DFT results

BaSrZnO2Br2 in Cm, #8 was studied in HSE06 (remark: doubtful: it includes the strain energy of another functional's geometry), where its mixing energy relative to Ba2ZnO2Br2 and Sr2ZnO2Br2 in the C2/m structure equals 5.687 meV atom⁻¹.